Crystal & Symmetry & System & Theory & Remark & Result \\
\hline
amorphous InZnO_x (In/Zn = 1/2) & - & In atom (with a share of the trapped electrons; neighbours O at 2.16, 2.18, 2.27 and 2.38 Å; nearest metal Zn at 2.67 Å; 1.72 Å from the defect) at an O vacancy with one H 2.6 Å away (charge -1; as H on metal; the missing O was bonded to 2 In and 1 Zn; the metals nearest to the vacant site are Zn at 1.7 Å, In at 1.7 Å, In at 1.9 Å, In at 3.2 Å and Zn at 3.7 Å) & r2SCAN ΔSCF & not checked against measurements; a learned potential made the glass; metals trap two of the electrons, and in HSE06 such forms are almost never as stable as charge +1; without the cell's charged background, about 0.2 eV higher per unit of positive charge & In 3d core-level shift (CLS) from the mean In binding energy in the pristine film 0.00 eV \\
the reaction O2* → 2 O* on Si/Ti-terminated C54-TiSi2(131) (axes a < b < c) & - & - & r2SCAN+rVV10//rev-vdW-DF2 & not checked against measurements & energy change of the surface reaction, each species adsorbed on its own -5.82 eV \\
2H-aluminum nitride & - & Ta$_{Al}$ center, charge -1, spin 3/2, about Cs symmetry, nucleus: Al with 4 N at 1.85 to 1.92 Å, 2.93 Å from the atom with the most spin, mean of 2 alike & PBEsol on HSE06 geometries & sensitive to the k-mesh & spin-up minus spin-down electron count in the atom's Voronoi cell 0.043 electrons \\
amorphous InGaZnO_x (In/Ga/Zn molar ratio 3/2/1) & - & O atom (neighbours Ga at 1.82 Å (which has 4 O), In at 2.13 Å (6 O), In at 2.19 Å (6 O); 3.36 Å from the defect) at an O vacancy (charge +2; the missing O was bonded to 1 In and 2 Ga; nearest metals In at 2.3 Å, Ga at 2.3 Å, Ga at 2.4 Å, In at 2.9 Å and In at 3.4 Å) & HSE06 on r2SCAN geometries & such values missed their lab check; a learned potential made the glass; includes a lasting rearrangement of the glass; the sign means little, as η is near 1 & ¹⁷O NMR quadrupolar coupling parameter C_Q 5.52 MHz; η$_Q$ 0.98 \\
HZO & Pc & N$_{O}$ center, O site, 2 Hf + 2 Zr neighbours at a mean 2.19 Å, net moment 1 μB at charge 0 and 0 μB at charge -1, metastable form at charge 0 & HISS & one charge is never the lowest (negative U); this method missed its lab check & trap level E$_t$ − E$_v$ (0/-) 2.16 eV; trap depth E$_c$ − E$_t$ (0/-) 4.34 eV \\
a 4-layer stack of GaSe in AbbA CaaC AbbA BccB stacking & - & sites lettered from the bottom, anions in capitals & DFT-LDA & not checked against measurements & interlayer gap d between layers 1 and 2 from the bottom, measured between facing atomic planes 3.099 angstrom; interlayer gap d between layers 2 and 3 from the bottom, measured between facing atomic planes 3.097 angstrom; interlayer gap d between layers 3 and 4 from the bottom, measured between facing atomic planes 3.098 angstrom \\
amorphous InGaZnO_x (In/Ga/Zn molar ratio 1/1/2) & - & O atom (bonded to 2 Ga and 1 Zn; 3.95 Å from the defect) at an O vacancy holding one H (charge +1; as H on metal; the missing O was bonded to 2 Ga and 1 Zn; nearest metals Ga at 1.7 Å, Zn at 2.1 Å, Ga at 2.4 Å, Zn at 3.5 Å and Zn at 3.6 Å) & r2SCAN meta-GGA & not checked against measurements; a learned potential made the glass; without the cell's charged background, about 0.2 eV higher per unit of positive charge; with the core hole its sign may differ & initial-state O 1s core-level shift (CLS) from the mean O binding energy in the defect-free film 0.26 eV; O 1s BE shift (initial state only, same atom, defective minus pristine) 0.00 eV \\
rutile TiO2 with 2 In for Ti and 1 O vacancy in 16 formula units & - & lowest arrangement found, stress-free, space group P1, the ideal rutile cell's axes a ≤ b, single domain at 0 K and fixed strain & r2SCAN+rVV10 with PBEsol's Born charges and ε∞ & this method missed its lab check; the rutile cell can't hold a distortion that may lower it; undoped rutile TiO2 comes out much too soft & average static permittivity ⟨ε$_s$⟩ 88.7; static dielectric constant along a 58.4; static dielectric constant along b 57.5; static k value in the c direction 150 \\
pseudomorphic Al0.25Ga0.75N on GaN(0001) & - & N atom (bonded to 4 Ga at 1.93 to 1.97 Å; 3.2 Å from the defect's centre; 3.6 Å into the GaN from the interface at the N face (000-1) of GaN) at an N vacancy (charge +1; 3.6 Å into the GaN from the interface at the N face (000-1) of GaN) in a stack & r2SCAN ΔSCF on HSE06 geometries & atoms' shifts narrowly missed their lab check; one small model of the interface; the alloy is an ordered stand-in & defect-induced shift in the N 1s binding energy of the same atom 0.38 eV \\
amorphous GaZnO_x (Ga/Zn = 1/1) & - & O atom (bonded to 3 Ga; 2.69 Å from the defect) at an O vacancy with one H 2.5 Å away (charge -1; as H on metal; the missing O was bonded to 1 Ga and 2 Zn; the metals nearest to the vacant site are Ga at 1.6 Å, Zn at 1.7 Å, Zn at 2.2 Å, Ga at 2.9 Å and Ga at 3.3 Å) & r2SCAN meta-GGA & not checked against measurements; a learned potential made the glass; metals trap two of the electrons; without the cell's charged background, about 0.2 eV higher per unit of positive charge; with the core hole its sign may differ & initial-state O 1s core-level shift (CLS) from the mean O binding energy in the defect-free film -0.38 eV; O 1s BE shift (initial state only, same atom, defective minus pristine) -0.16 eV \\
non-crystalline Ga$_2$O$_3$ & - & O atom (bonded to 3 Ga; 2.96 Å from the defect) at an O vacancy (charge 0; the missing O was bonded to 3 Ga; nearest metals Ga at 1.6 Å, Ga at 1.8 Å, Ga at 2.1 Å, Ga at 3.1 Å and Ga at 3.3 Å) & r2SCAN meta-GGA & such values missed their lab check; a learned potential made the glass & ¹⁷O NMR quadrupolar coupling parameter C_Q 5.95 MHz; η$_Q$ 0.38 \\
rutile tin dioxide & - & Ir$_{Sn}$ center, most stable geometry for each charge state & HSE06 hybrid DFT & the supercell may bias an open shell's anisotropy; not checked against measurements & lowest eigenvalue of the elastic dipole tensor in charge state +1, with the Fermi level at the VBM (positive for lattice expansion) -8.7 eV; intermediate principal double-force moment of the defect (elastic dipole, positive = expansive), charge +1, Fermi level at the top of the valence band -5.7 eV; largest principal value of the elastic dipole tensor in charge state +1 with the Fermi level at the VBM (positive for lattice expansion) -4.9 eV \\
zinc-blende GaAs & F-43m & C on As's site next to Te on As's site, charge 0, Cs symmetry, atom: the defect's C, with 4 Ga as neighbours & r2SCAN meta-GGA & - & on-site force constant along the stiffest axis (all other atoms fixed) 14.3 eV/Å²; middle eigenvalue of the on-site force-constant matrix with all other atoms held fixed 13.2 eV/Å²; self-force constant along the softest principal axis with the rest of the lattice frozen 12.8 eV/Å² \\
clean (001) surface of InAs in the β2(2×4) structure & - & reaction PH3(g) → PH2* + H* (dissociative adsorption; PH2 goes to the In atom and H to the As atom) at a threefold atom at the trench's edge and the dimer atom that it bears (bare In and bare As), 2.96 nm² supercell & transition-state theory on r2SCAN+rVV10 & this method missed its lab check on barriers & log10 of the rate in s⁻¹ per unoccupied site for gas-phase reactant at 1 Torr crossing the barrier at 400 °C -1.2; log10 of the rate in s⁻¹ per unoccupied site for gas-phase reactant at 1 Torr crossing the barrier at 550 °C -0.5; log10 of the rate in s⁻¹ per unoccupied site for gas-phase reactant at 1 Torr crossing the barrier at 700 °C 0.1; log10 of the rate constant in s⁻¹ from the adsorbed state at 400 °C 3.9; log10 of the rate constant in s⁻¹ from the adsorbed state at 550 °C 5.4; log10 of the rate constant in s⁻¹ from the adsorbed state at 700 °C 6.4 \\
reaction 11/3 Ni2Al3(s) + Ni(acac)2(g) → 4/3 Al2O3(s) + 25/3 NiAl(s) + 13/2 C(s) + 7/2 CH4(g) & - & acac: acetylacetonate & r2SCAN+rVV10//rev-vdW-DF2 & this method missed its lab check, putting depositions too far uphill & reaction energy (electronic) -17.00 eV; Δ$_r$G at 200 °C, p$_i$ = 1 bar for every gas -18.23 eV; Δ$_r$G at 300 °C, p$_i$ = 1 bar for every gas -18.43 eV; Δ$_r$G at 400 °C, p$_i$ = 1 bar for every gas -18.62 eV \\
amorphous In-Ga-Zn oxide (In:Ga:Zn = 5:1:6) & - & O atom (bonded to 2 In, 1 Ga and 1 Zn; 2.37 Å from the defect) at interstitial H (charge +1; as a hydroxyl; nearest metals In at 2.6 Å, In at 2.7 Å, In at 2.7 Å, Zn at 2.9 Å and Ga at 2.9 Å) & r2SCAN meta-GGA & not checked against measurements; a learned potential made the glass; includes a lasting rearrangement of the glass; without the cell's charged background, about 0.2 eV higher per unit of positive charge; with the core hole its sign may differ & initial-state O 1s core-level shift (CLS) from the mean O binding energy in the defect-free film 0.47 eV; O 1s BE shift (initial state only, same atom, defective minus pristine) 0.08 eV \\